Q: What does RPBE give for a (001)-oriented surface of orthorhombic Nb₅Os intermetallic [Cmmm] (remark: on the Nb side of (001), next to Nb)?
A: The barrier to splitting adsorbed N2 in RPBE is 0.92 eV and the energy of N2's fragments side by side in RPBE is -3.56 eV.

Q: What does RPBE give for the (100) surface of Mn11Pb8 [Pnma] (remark: on the Mn side of (100), next to Mn)?
A: The barrier to splitting adsorbed N2 in RPBE is 1.13 eV, the barrier to splitting gaseous N2 in RPBE is 0.45 eV, the energy of N2's fragments side by side in RPBE is -0.83 eV and the transition-state energy for splitting N2 in RPBE is 0.453 eV.

Q: What does RPBE give for a (010)-oriented surface of orthorhombic Pr₂Rh₅B₄ (praseodymium rhodium boride) [Fmmm] (remark: on (010), next to B, Pr and Rh)?
A: The barrier to splitting adsorbed N2 in RPBE is 1.32 eV, the barrier to splitting gaseous N2 in RPBE is 0.55 eV, the energy of N2's fragments side by side in RPBE is -1.21 eV and the transition-state energy for splitting N2 in RPBE is 0.55 eV.

Q: What does RPBE give for a (0001)-oriented surface of rhombohedral La₄Ir₂Br (lanthanum iridium bromide) [R3̄m] (remark: on (0001), next to Ir and La)?
A: The barrier to splitting adsorbed N2 in RPBE is 1.41 eV, the barrier to splitting gaseous N2 in RPBE is 1.25 eV, the energy of N2's fragments side by side in RPBE is -0.59 eV and the transition-state energy for splitting N2 in RPBE is 1.253 eV.